Q: What does MACE-MPA-0 (machine-learned potential) give for monoclinic Ni2Co3O8 in No. 12?
A: The bulk modulus K is 153 GPa.